Calculated properties

According to HSE06 on r2SCAN geometries, an In atom (neighbours O at 2.07, 2.08, 2.12, 2.17 and 2.22 Å; nearest metal Ga at 2.84 Å; 5.06 Å from the defect) at an O vacancy (charge +1; the missing O was bonded to 1 In and 2 Ga; nearest metals In at 1.7 Å, Ga at 1.8 Å, Ga at 2.3 Å, Ga at 3.2 Å and Ga at 3.6 Å) in amorphous InGaZnO4 of low density (4.75 g/cm³) (remark: a learned potential made the glass; this form is never the stable one in HSE06) has a net s spin on the atom (in its PAW sphere) of 0.010 electrons, a net p spin on the atom (in its PAW sphere) of 0.006 electrons and a net d spin on the atom (in its PAW sphere) of 0.001 electrons.